Q: What does HSE06 give for CsSi3P3 [C2/m]?
A: The calculated lowest direct bandgap is 0.94 eV.

Q: What does HSE06 give for TiSmO₂N [Pmn2₁] (remark: 4f levels left out)?
A: The calculated lowest direct bandgap is 2.82 eV.